Computed values

* Mg2TiSiN4 (space group Pmn21), neutral Cu interstitial, 32-atom cell, from the pure elements: DFT-PBEsol defect formation energy 4.3 eV
* monoclinic Nb4Ta2CN5 (space group C2/m, monoclinic), neutral carbon-on-nitrogen antisite (C_N) (next to 5 Nb and 1 Ta), supercell size: 36 atoms, reference: pure elements: r2SCAN+SOC (remark: doubtful: it includes the strain energy of another functional's geometry) defect formation energy 1.3 eV
* orthorhombic CaSr2Ba3 (space group Cmmm, orthorhombic), neutral interstitial oxygen atom (O_i), supercell size: 24 atoms, reference: pure elements: DFT-HSE06 (remark: doubtful: it includes the strain energy of another functional's geometry) defect formation energy -5.1 eV
* tetragonal In7As5Sb2 (space group I-4m2, tetragonal), neutral vacant indium site (Va_In) (site 4 of 4), supercell size: 28 atoms, reference: pure elements: DFT (LDA) (remark: doubtful: it includes the strain energy of another functional's geometry) defect formation energy 3.7 eV
* tetragonal Al4Ag5 (space group I4/mmm, tetragonal), neutral vacant aluminum site (Va_Al), Al-rich environment, 27 atoms per supercell: DFT-HSE06 (remark: doubtful: it includes the strain energy of another functional's geometry) defect formation energy 0.1 eV
* tetragonal NiPt4Ba2Ge3 (space group P-4m2, tetragonal), neutral vacant germanium site (Va_Ge) (4-fold site), supercell size: 30 atoms, reference: pure elements: DFT-PBEsol defect formation energy 1.9 eV
* monoclinic Zn3Mg5O8 (space group P2/m, monoclinic), neutral vacant oxygen site (Va_O) (site 4 of 4), supercell size: 32 atoms, reference: pure elements: r2SCAN+D4 defect formation energy 6.2 eV
* HfZr2TiN4 (space group P3m1), neutral Hf-on-Ti antisite, 32-atom cell, from the pure elements: r2SCAN+rVV10 defect formation energy -0.4 eV
* TaW3S4Se4 (space group Imm2), neutral Se-on-S antisite (next to 1 Ta and 2 W), 24-atom cell, from the pure elements: DFT-r2SCAN (remark: doubtful: it includes the strain energy of another functional's geometry) defect formation energy 0.5 eV
* La2Rh4AlGe3 (space group P-4m2), neutral Rh vacancy (site 1 of 3), 30-atom cell, from the pure elements: DFT-PBEsol defect formation energy 2.0 eV
* YI3, neutral Y vacancy in a sheet, 32-atom cell, I-rich: DFT (LDA) (remark: doubtful: it includes the strain energy of another functional's geometry) defect formation energy 0.1 eV
* MgZn2O3 (space group Pm), neutral Mg vacancy (site 2 of 2), 24-atom cell, from the pure elements: DFT-r2SCAN defect formation energy 8.5 eV
* tetragonal Pd3IrSc4 (space group P4/mmm, tetragonal), neutral vacant scandium site (Va_Sc) (next to 8 Pd and 6 Sc), supercell size: 32 atoms, reference: pure elements: N12 (remark: doubtful: it includes the strain energy of another functional's geometry) defect formation energy 2.6 eV
* Y2Ni4CuAs3 (space group P-4m2), neutral Y interstitial, 30-atom cell, from the pure elements: DFT-PBEsol defect formation energy 3.4 eV
* tetragonal Ag6Ba2As5 (space group I4/mmm, tetragonal), neutral vacant arsenic site (Va_As) (site 1 of 3), supercell size: 26 atoms, reference: pure elements: DFT-r2SCAN defect formation energy 1.2 eV
* CaRh2O6 (space group P-31m), neutral Rh vacancy, 27-atom cell, from the pure elements: OFR2 (remark: doubtful: it includes the strain energy of another functional's geometry) defect formation energy 6.5 eV
* rhombohedral HgGeF6 (space group R-3, rhombohedral), neutral interstitial lithium atom (Li_i), supercell size: 32 atoms, reference: pure elements: DFT-r2SCAN (remark: doubtful) defect formation energy -2.9 eV
* Ga6AlP4As3 (space group Imm2), neutral As-on-Ga antisite (site 2 of 6), 28-atom cell, from the pure elements: DFT-PBEsol defect formation energy 2.3 eV
* tetragonal ZnCdO2 (space group I-42d, tetragonal), neutral vacant zinc site (Va_Zn), supercell size: 32 atoms, reference: pure elements: r2SCAN+D3(BJ)-ATM defect formation energy 6.5 eV
* triclinic Sn8Si7C (space group P1, triclinic), neutral vacant tin site (Va_Sn) (site 2 of 8), supercell size: 32 atoms, reference: pure elements: rSCAN (remark: doubtful: it includes the strain energy of another functional's geometry) defect formation energy 1.6 eV
* rhombohedral AlRh3Ca2 (space group R-3m, rhombohedral), neutral aluminum-on-calcium antisite (Al_Ca), supercell size: 24 atoms, reference: pure elements: AM05 (remark: doubtful: it includes the strain energy of another functional's geometry) defect formation energy 0.3 eV
* tetragonal Nb2Ti2CN3 (space group P4/mmm, tetragonal), neutral carbon-on-nitrogen antisite (C_N) (next to 2 Nb and 4 Ti), supercell size: 32 atoms, reference: pure elements: DFT-HSE06 (remark: doubtful: it includes the strain energy of another functional's geometry) defect formation energy 0.9 eV
* trigonal W3NbS7Te (space group P3m1, trigonal), neutral niobium self-interstitial (Nb_i), supercell size: 36 atoms, reference: pure elements: BEEF-vdW (remark: doubtful: it includes the strain energy of another functional's geometry) defect formation energy 3.1 eV
* trigonal GaInF6 (space group P-31c, trigonal), neutral interstitial oxygen atom (O_i), supercell size: 48 atoms, reference: pure elements: SevenNet-0 (machine-learned potential) defect formation energy 2.5 eV
* trigonal Zn2HgSSe2 (space group P3m1, trigonal), neutral mercury-on-zinc antisite (Hg_Zn) (next to 3 S and 1 Se), supercell size: 24 atoms, reference: pure elements: DFT-r2SCAN defect formation energy 1.2 eV
* tetragonal GaZnAu2Sr (space group I-4m2, tetragonal), neutral strontium self-interstitial (Sr_i), supercell size: 25 atoms, reference: pure elements: r2SCAN+SOC (remark: doubtful: it includes the strain energy of another functional's geometry) defect formation energy 1.9 eV
* tetragonal Ga2RhRu (space group P4/mmm, tetragonal), neutral vacant rhodium site (Va_Rh), supercell size: 32 atoms, reference: pure elements: DFT-PBEsol defect formation energy 1.5 eV
* Zr2V3W (space group R-3m), neutral V vacancy, 24-atom cell, from the pure elements: DFT-r2SCAN defect formation energy 2.7 eV
* monoclinic ZnHg2Cd3Te6 (space group Pm, monoclinic), neutral cadmium-on-tellurium antisite (Cd_Te) (site 1 of 6), supercell size: 24 atoms, reference: pure elements: DFT-r2SCAN defect formation energy 2.3 eV
* Mo4SSe5Te2 (space group P3m1), neutral Te vacancy (site 2 of 2), 36-atom cell, from the pure elements: rev-vdW-DF2 defect formation energy 2.1 eV
* orthorhombic Ga4PdPt3Ba2 (space group C222, orthorhombic), neutral platinum-on-gallium antisite (Pt_Ga) (site 2 of 3), supercell size: 30 atoms, reference: pure elements: DFT-PBEsol defect formation energy 0.7 eV
* monoclinic TlAsSe3 (space group P2_1, monoclinic), neutral selenium-on-arsenic antisite (Se_As), supercell size: 40 atoms, reference: pure elements: DFT-HSE06 (remark: doubtful: it includes the strain energy of another functional's geometry) defect formation energy 1.3 eV